Formula, System, Theory, Remark, ΔEB(O 1s) with respect to the pristine-film O average [eV]
non-crystalline InGaZnO4, "O atom (of a hydroxyl; neighbours In at 2.15 Å (which has 5 O), In at 2.20 Å (6 O); H at 0.983 Å; 0.98 Å from the defect) at an O vacancy holding two H (charge 0; as one H on metal and a hydroxyl; the missing O was bonded to 3 In; nearest metals In at 2.0 Å, In at 2.2 Å, In at 2.3 Å, Zn at 3.0 Å and In at 3.2 Å)", HSE06 ΔSCF on r2SCAN geometries, a learned potential made the glass; includes a lasting rearrangement of the glass, 0.86